Computed values

crystal	space group	system	method	remark	result
AgAsBr₆Fr₂	#225	Ba atom occupying a Fr lattice site, 1 out of 8	optB88-vdW	doubtful: it includes the strain energy of another functional's geometry	substitution energy -1.59 eV
Cs₃H₅Mg	#140	Sb atom occupying a Mg lattice site, 1 out of 4	r2SCAN meta-GGA	doubtful: it includes the strain energy of another functional's geometry	substitution energy 2.62 eV
Ag8Cu	R-3	-	GGA-PBEsol	-	D(E) averaged from about 0.2 eV below to about 0.2 eV above E_F 0.280 states/eV per atom
AuCo₂S₄	#141	Mn atom occupying a Co lattice site, 1 out of 8	GGA-PBEsol	-	unit-cell edge length a 6.784 Å; cell length c 9.591 Å; mean dopant-site bond length (CN = 6) 2.294 Å; change in average atomic volume 1.064 %
SbTi₅	#65	-	r2SCAN+SOC	-	volume 17.7 Å³ per atom
ordered In₀.₆₂₅Ga₀.₃₇₅P	#8	neutral In monovacancy (site 3 of 5), 32 atoms per supercell, pure elements as reference	MACE-MPA-0 (machine-learned potential)	-	defect formation energy 2.67 eV
CdI2-type Te₂Zr	-	Hf atom occupying a Zr lattice site, 1 out of 9	r2SCAN+D3(BJ)	-	D(E) averaged from about 0.4 eV below to about 0.4 eV above E_F 0.243 states/eV per atom
AgInO₈Se₂	#12	S atom occupying an O lattice site (site 2 of 3), 1 out of 32	HSE06 hybrid DFT	-	substitution energy 1.50 eV
C₃Nb₄TaV	#1	neutral C monovacancy (next to 4 Nb and 2 Ta), periodic cell with 36 atoms	GGA-PBEsol	-	D(E) averaged from about 0.4 eV below to about 0.4 eV above E_F 0.518 states/eV per atom
C₃Nb₃TaV₂	#156	-	r2SCAN+rVV10+SOC	-	D(E) averaged from about 0.4 eV below to about 0.4 eV above E_F 0.449 states/eV per atom
ordered Ga₀.₈₇₅Al₀.₁₂₅As₀.₁₂₅Sb₀.₈₇₅	#160	neutral Al-on-Sb antisite (site 7 of 7), periodic cell with 48 atoms	r2SCAN meta-GGA	doubtful: the moment doesn't fit the electron count, so bands are partly filled on this k-mesh	total spin magnetic moment of the cell 0.715 μ_B; largest on-site spin moment 0.061 μ_B
Co₃Sc₂Sn₂	#8	-	HSE06 hybrid DFT	-	calculated band gap 0.00 eV
LiTaO3	Cmcm	F substituting for O (next to 2 Li and 1 Ta), 1 in 18	GGA-PBEsol	-	substitution energy 1.15 eV
NNiOSc	#47	neutral O self-interstitial, periodic cell with 32 atoms	HISS	-	calculated widest DOS gap near the Fermi level E_F 2.940 eV; calculated energy of the lowest unoccupied state relative to the highest occupied state 2.940 eV; total spin magnetic moment of the cell 0.000 μ_B; largest on-site spin moment 1.695 μ_B
ordered Hf₀.₇₅Ti₀.₂₅SSe	#164	N atom occupying a S lattice site (site 2 of 2), 1 out of 12	r2SCAN+D3(BJ)	-	unit-cell edge length a 3.624 Å; cell length c 23.61 Å; mean dopant-site bond length (CN = 3) 2.048 Å; change in average atomic volume -2.649 %
Ag₃Ti₄	#139	-	r2SCAN+rVV10	-	volume 16.9 Å³ per atom
Y2IrNi	Fm-3m	(110) surface, 11.9 Å film	mBEEF	doubtful: it includes the strain energy of another functional's geometry	surface energy per unit area 1.23 J m⁻²
BaMg₂Si₂	#139	-	HSE06 hybrid DFT	-	D(E) averaged from about 0.4 eV below to about 0.4 eV above E_F 0.179 states/eV per atom
In5NAs3Sb	R3m	(11-20) surface, 8.4 Å film	r2SCAN+SOC	doubtful: it includes the strain energy of another functional's geometry	surface energy per unit area 0.32 J m⁻²
Ag₅Al₃	#160	(11-20)-oriented surface, 4.4 Å thick film	r2SCAN meta-GGA	doubtful: the cells may differ in a second way, such as a distortion that only some of them made, so their differences needn't come from the stated change	E_vac − E_F 4.37 eV
AlLaZn	#62	(001)-oriented surface, 11.2 Å thick film	GGA-PBEsol	-	E_vac − E_F 2.95 eV
TaWMo2N4	P-3m1	neutral Ta vacancy, 32-atom cell	DFT-LDA	-	D(E) averaged from about 0.4 eV below to about 0.4 eV above E_F 0.380 states/eV per atom
ordered Zr₀.₇₅Hf₀.₂₅O₂	#25	neutral O monovacancy (site 2 of 6), 24 atoms per supercell, pure elements as reference	r2SCAN+rVV10	doubtful: it includes the strain energy of another functional's geometry	defect formation energy 6.45 eV
SrCa3Au2O4Cl2	Pm	-	GGA-PBEsol	-	hole effective mass (harmonic mean over directions) 5.484 m0; Voigt–Reuss–Hill shear modulus 21.21 GPa; modulus of elasticity (Hill average) 57.03 GPa; frequency of the highest optical mode at Γ in the computed cell 604.5 cm⁻¹; ΔE_mix vs. R-3m Ca₂AuO₂Cl and R-3m Sr₂AuO₂Cl 7.309 meV atom⁻¹; Poisson's ratio from the Hill-averaged bulk and shear moduli 0.345
CoFe₃NbZr	#160	-	mBEEF	not the ground state	D(E) averaged from about 0.4 eV below to about 0.4 eV above E_F 0.857 states/eV per atom; spin polarisation of the electronic states near the Fermi level -22.58 %
GaLa₂Rh₂	#64	(110)-oriented surface, 10.1 Å thick film	GGA-PBEsol	-	D(E) averaged from about 0.2 eV below to about 0.2 eV above E_F 0.918 states/eV per atom
Rh₄Sc₃Zn	#166	(10-10)-oriented surface, 3.8 Å thick film	HISS	-	E_vac − E_F 3.74 eV
In2MnMoO6	R3	-	PET-OMat-S (machine-learned potential)	-	elastic modulus C44 42.41 GPa; frequency of the highest optical mode at Γ in the computed cell 589.5 cm⁻¹; Poisson's ratio from the Hill-averaged bulk and shear moduli 0.367; polycrystalline longitudinal sound velocity 5.623 km s⁻¹; polycrystalline shear wave velocity 2.580 km s⁻¹; Θ_D (elastic) 370.8 K
As₅Ga₂In₄P	#5	Sn atom occupying an In lattice site (next to 3 As and 1 P), 1 out of 12	DFT-LDA	doubtful: it includes the strain energy of another functional's geometry	substitution energy 0.63 eV
Co₂Ge₂Lu	#139	-	PET-OMat-S (machine-learned potential)	-	volume 15.4 Å³ per atom
Se₈SnTi₂Zr	-	freestanding sheet	LAK	-	E_vac − E_VBM 5.91 eV
AgAuLa₂Mg₄	#38	Sn atom occupying a Mg lattice site (next to 2 Ag, 1 Au, 5 La and 4 Mg), 1 out of 16	PET-MAD-S 1.6 (machine-learned potential)	-	substitution energy -0.86 eV